At the GFN1-xTB (tight binding) level, aluminum monophosphide (AlP) [P42/mnm] ((100)-plane biaxial strain: +1%) shows an atomic volume of 22.7 Å³/atom. At the GGA-PBEsol level, PdSi2 [I4/mcm] (on the lattice of CoSi2) (remark: without LO-TO splitting) shows a highest optical phonon frequency at Γ of 543 1/cm. At the vdW-DF level, AuTaF6 [P42/mcm] shows a conduction-band effective mass of 0.68 m0. At the r²SCAN level, InGa4P2As3 [R3m] ((0001)-plane biaxial strain: -1.2%) shows an atomic volume of 22.4 Å³/atom. According to r²SCAN, Zn2Ni3In [R-3m] has an atomic volume of 14.1 Å³/atom. At the r²SCAN level, GaSb6P2As5 [R3m] shows a lowest zone-centre optic mode frequency (negative when imaginary) of 30.31 1/cm. According to HSE06+BSE, ZnMoO4 [P2/c] (+1.5% uniaxial strain along [001]) has an Eb^exc of the direct-exciton ground state of 0.504 eV, a photon energy of the first optically allowed exciton resonance of 3.267 eV and a n(589 nm) with excitonic effects of 2.428. At the GGA-PBEsol level, Zr2VC3 [P-3m1] shows a heat of formation of -0.71 eV per atom.